Calculated properties

mBEEF predicts that La₂CuC (Immm) (remark: doubtful: it includes the strain energy of another functional's geometry) has a formation energy per atom of -0.1 eV/atom.

RPA@r2SCAN predicts that NaRhSe₂ (P3̄m1) has a formation energy per atom of -0.8 eV/atom.